crystal & symmetry & system & functional & remark & result \\
\hline
GaInSe$_{2}$ & Pm & Cd atom occupying a Ga lattice site (site 3 of 4), 1 in 8 & r2SCAN+D4 & - & computed largest gap near E$_{F}$ 0.681 eV; computed electronic gap between occupied and empty levels 0.000 eV \\
Na$_{5}$Cl$_{4}$Br & R$\bar{3}$m & neutral Cl vacancy (site 1 of 2), 30-atom cell & HSE06 & - & computed largest gap near E$_{F}$ 3.486 eV; computed electronic gap between occupied and empty levels 0.678 eV; total spin magnetic moment of the cell 0.999 Bohr magnetons; largest atomic spin magnetic moment 0.019 Bohr magnetons \\
SnGe(10$\bar{1}$0) slab & P6$_{3}$mc & 7.4 Å film, hydrogen-capped & LDA & - & computed min. direct gap 0.810 eV \\
Ti4Al3Si5 & Cm & - & MACE-MPA-0 (machine-learned potential) & - & polycrystalline transverse sound velocity 4.767 km/s; elastic Debye temperature θ$_{D}$ 639.8 K \\
hexagonal Ge$_{2}$Bi$_{2}$Te$_{5}$ & P$\bar{3}$m1 & neutral Ge self-interstitial, 36-atom cell & r2SCAN+rVV10 & doubtful & total spin magnetic moment of the cell 0.443 Bohr magnetons; largest atomic spin magnetic moment 0.044 Bohr magnetons \\
In6As5Sb & Cm & (010) surface, 6.5 Å film & GGA-PBEsol & - & E$_{vac}$ − E$_{CBM}$ 4.57 eV \\
Ni$_{4}$MoV & C2/m & - & GGA-PBE & - & cell volume per atom 11.9 Å^3/atom \\
SrBaO$_{2}$(110) slab & P4/mmm & 8.0 Å film & GGA-PBEsol & - & E$_{vac}$ − E$_{CBM}$ 1.13 eV \\